{"formula": "C18H14O2S2", "sg": "P-1", "case": "at 1 GPa", "xc": "r2SCAN+D3(BJ)", "hole mass (harmonic mean over directions) [m_e]": 1.452}
{"formula": "Ni13CoIr2", "sg": "P4/mmm", "xc": "PBEsol+DMFT", "largest lasting moment of a d shell in the paramagnet [μB]": 1.527, "largest instantaneous moment of a d shell [μB]": 1.815}
{"formula": "Hf2CoAl4", "sg": "Cm", "xc": "r²SCAN", "volume [Å³ per atom]": 16.4}
{"formula": "SnTe2", "sg": "P63mc", "xc": "rev-vdW-DF2", "density of states within about 0.2 eV of the Fermi level [states/eV per atom]": 0.585}
{"formula": "GeH3Br", "sg": "Cmc21", "xc": "HSE06+D3", "lowest optical phonon at the zone centre (negative if imaginary) [cm⁻¹]": 33.35}
{"formula": "YCuO3", "sg": "Pm-3m", "xc": "PBEsol+DMFT", "largest lasting moment of a d shell in the paramagnet [μB]": 0.092, "largest instantaneous moment of a d shell [μB]": 0.951, "mass enhancement of the quasiparticles": 1.291}
{"formula": "PbGe3O8", "sg": "C2/m", "xc": "r²SCAN", "hole mass (harmonic mean over directions) [m_e]": 1.446}
{"formula": "Nb6MoRu", "sg": "I4/mmm", "case": "+2.4% [110]/[001] shear strain", "xc": "r²SCAN", "mean distance to the nearest neighbour [Å]": 2.767, "shortest distance from Mo to its first shell of neighbours [Å]": 2.757, "longest distance from Mo to its first shell of neighbours [Å]": 2.802}
{"formula": "BiTl2FeO6", "sg": "P1", "case": "spiral order, spins rotating in 120° steps", "xc": "GGA-PBEsol", "theoretical band gap [eV]": 0.39}
{"formula": "CoPd", "sg": "Pmma", "case": "+3% biaxial strain parallel to (001), zero out-of-plane strain", "xc": "GGA-PBEsol", "net moment [μB per atom]": 1.14, "observed": "unstrained CoPd (Fm-3m): saturation moment per atom = 1.16 μB (extrapolated to 0 K and infinite field, magnetic induction)"}
{"formula": "zinc-blende ZnSe", "sg": "F-43m", "case": "+3.6% shear strain between [110] and [001]", "xc": "mTASK", "theoretical smallest direct gap [eV]": 2.836, "observed": "unstrained ZnSe (F-43m): band gap = 2.58 eV (298 K)"}
{"formula": "Zr2SOH2Br2", "sg": "Pm", "case": "+3.6% [100]/[010] shear strain", "xc": "rev-vdW-DF2", "onset of strong absorption (10 per μm) [eV]": 2.600, "reflectance at 589 nm [%]": 25.48, "refractive index at 589 nm": 3.038, "extinction coefficient at 589 nm": 0.000, "refractive index at 193 nm": 1.764, "extinction coefficient at 193 nm": 1.912}